BaAl₄ (space group I4/mmm) ((100) plane strained biaxially by -4.5%, remaining dimensions unchanged) was studied in PBE, where its average distance from each atom to its closest neighbor equals 2.761 angstrom, its minimum distance from Ba to its nearest neighbors equals 3.417 angstrom and its maximum first-shell bond length around barium equals 3.567 angstrom.